First-principles data

Q: What does SCAN give for Ir2RhSe8 (P-1)?
A: The mean density of states in a window of roughly ±0.4 eV centred on E_F is 0.348 states/eV per atom.

Q: What does GGA-PBEsol give for Mn5Ge2 (C2/c) (remark: doubtful)?
A: The mean density of states in a window of roughly ±0.4 eV centred on E_F is 1.053 states/eV per atom, the spin polarization ratio near the Fermi energy is -7.84 % and the maximum local spin moment is 1.815 μ_B.
Experimentally, Mn5Ge2 (κ) has an ordered moment of 2.18 μB (for Mn, first Mn sublattice).

Task: estimate the GGA-PBEsol result for trigonal Al3SbAs2 (P-3m1) (P-3m1 configuration, 17% heteroatomic pairs).
Answer: mean density of states in a window of roughly ±0.4 eV centred on E_F 0.330 states/eV per atom and energy difference ΔE with respect to the P-3m1 arrangement having 33% dissimilar-atom pairs 8.023 meV per atom

Q: What does GGA-PBEsol give for orthorhombic La2Cu2O5 (Pbam) (biaxial ε_∥ = +1.2%, (001) plane)?
A: The mean density of states in a window of roughly ±0.4 eV centred on E_F is 0.250 states/eV per atom, the total energy per atom referenced to zero strain is 2.659 meV per atom and the average in-plane stress (tensile positive) is 2.756 GPa.

Q: What does GGA-PBEsol give for orthorhombic Ta5CrMn6 (Immm)?
A: The mean density of states in a window of roughly ±0.4 eV centred on E_F is 0.735 states/eV per atom.

Task: estimate the r²SCAN+D3(BJ)-ATM+SOC result for triclinic AgSb2Br12 (P-1).
Answer: mean density of states in a window of roughly ±0.4 eV centred on E_F 0.457 states/eV per atom

Task: estimate the TASK result for trigonal V4ZrS10 (P-3m1).
Answer: mean density of states in a window of roughly ±0.4 eV centred on E_F 0.410 states/eV per atom, spin polarization ratio near the Fermi energy 92.20 % and maximum local spin moment 1.392 μ_B

Task: estimate the HSE result for hexagonal TiFe6Ge4Si2 (P6/mmm) (+3% axial strain along [1-100] at fixed cross-section) (remark: doubtful: the run may have ended in a false, metastable or unconverged electronic or spin state).
Answer: mean density of states in a window of roughly ±0.4 eV centred on E_F 0.313 states/eV per atom and maximum local spin moment 2.748 μ_B

Task: estimate the r²SCAN result for InGa6Sb5As2 (R3m) (-1.5% biaxial strain in the (0001) plane).
Answer: mean density of states in a window of roughly ±0.4 eV centred on E_F 0.034 states/eV per atom, total energy per atom referenced to zero strain 5.356 meV per atom and average in-plane stress (tensile positive) -2.035 GPa

Task: estimate the r²SCAN+rVV10+SOC result for tetragonal La3Ni2S6 (I4/mmm) (biaxial ε_∥ = -2.4%, (001) plane).
Answer: mean density of states in a window of roughly ±0.4 eV centred on E_F 0.436 states/eV per atom, total energy per atom referenced to zero strain 15.18 meV per atom and average in-plane stress (tensile positive) -4.822 GPa

Q: What does r²SCAN-L give for Mn3GaVSe8 (R3m) (+0.5% biaxial strain in the (0001) plane) (remark: doubtful)?
A: The mean density of states in a window of roughly ±0.4 eV centred on E_F is 0.343 states/eV per atom, the spin polarization ratio near the Fermi energy is 29.27 % and the maximum local spin moment is 2.829 μ_B.

Task: estimate the OFR2 result for trigonal NbW3S3Se5 (P3m1).
Answer: mean density of states in a window of roughly ±0.4 eV centred on E_F 0.230 states/eV per atom

Task: estimate the GGA-PBEsol result for monoclinic ZrMoSn2S8 (C2/m) (+2.4% axial strain in the [100] direction).
Answer: mean density of states in a window of roughly ±0.4 eV centred on E_F 0.468 states/eV per atom, total energy per atom referenced to zero strain 2.420 meV per atom and uniaxial stress σ (positive in tension) 1.585 GPa

Task: estimate the HSE result for orthorhombic Zr2TiPt4Si4 (Immm) (+1.2% axial strain in the [010] direction).
Answer: mean density of states in a window of roughly ±0.4 eV centred on E_F 0.194 states/eV per atom

Q: What does rVV10 give for tetragonal MnTaMoIr (P4/nmm)?
A: The mean density of states in a window of roughly ±0.4 eV centred on E_F is 0.851 states/eV per atom, the spin polarization ratio near the Fermi energy is 48.14 %, the maximum local spin moment is 2.914 μ_B, the E_MCA (positive: easy axis, negative: easy plane) is 0.233 meV per atom, the magnetocrystalline anisotropy energy density (positive for an easy axis) is 2.397 MJ/m³ and the orbital magnetic moment of the most magnetic element is 0.081 μ_B.

Task: estimate the rev-vdW-DF2 result for trigonal InAl5N5Sb (P3m1).
Answer: mean density of states in a window of roughly ±0.4 eV centred on E_F 0.096 states/eV per atom